First-principles data

## amorphous indium zinc oxide with an atomic In:Zn ratio of 1:3, Zn atom (neighbours O at 1.93, 1.97, 2.06 and 2.09 Å; nearest metal Zn at 3.01 Å; 2.94 Å from the defect) at an O vacancy (charge +2; the missing O was bonded to 4 Zn; nearest metals Zn at 1.5 Å, Zn at 1.9 Å, Zn at 2.8 Å, Zn at 2.9 Å and Zn at 3.0 Å)
r2SCAN meta-GGA results
remark: such values missed their lab check; a learned potential made the glass; includes a lasting rearrangement of the glass
QCC C_Q for Zn-67: 22.0 MHz
η (EFG): 0.65

## amorphous In-Ga-Zn oxide (In:Ga:Zn = 1:3:6), Zn atom (bonded to 4 O; 2.13 Å from the defect) at an O vacancy (charge +2; the missing O was bonded to 1 Ga and 3 Zn; nearest metals Zn at 2.0 Å, Zn at 2.1 Å, Zn at 2.1 Å, Ga at 2.5 Å and Zn at 3.2 Å)
r2SCAN meta-GGA results
remark: such values missed their lab check; a learned potential made the glass
QCC C_Q for Zn-67: -12.7 MHz
η (EFG): 0.77

## amorphous oxide with a metal composition of In:Ga:Zn = 5:1:3, Zn atom (bonded to 4 O; 3.13 Å from the defect) at an O vacancy (charge +2; the missing O was bonded to 3 In and 1 Zn; nearest metals Zn at 2.1 Å, In at 2.5 Å, In at 2.6 Å, In at 2.8 Å and Zn at 3.1 Å)
r2SCAN meta-GGA results
remark: such values missed their lab check; a learned potential made the glass; includes a lasting rearrangement of the glass
QCC C_Q for Zn-67: -5.7 MHz
η (EFG): 0.47

## amorphous In-Zn oxide (In:Zn = 1:2), Zn atom (bonded to 4 O; 2.54 Å from the defect) at interstitial H (charge -1; as a hydroxyl; nearest metals Zn at 2.5 Å, Zn at 2.7 Å, In at 2.8 Å, Zn at 2.8 Å and In at 3.1 Å)
LAK on r2SCAN geometries results
remark: such values missed their lab check; a learned potential made the glass; it may ionize in a larger cell; metals trap two of the electrons, and in HSE06 such forms are almost never as stable as charge +1; includes a lasting rearrangement of the glass
QCC C_Q for Zn-67: 13.9 MHz